Calculated properties

Ge<sub>2</sub>Si<sub>3</sub>C<sub>3</sub> (Pm), indium substituting for germanium (In<sub>Ge</sub>) (site 2 of 2), 1-in-8 replacement by GGA-PBEsol => density of states within about 0.4 eV of the Fermi level 0.126 states/eV per atom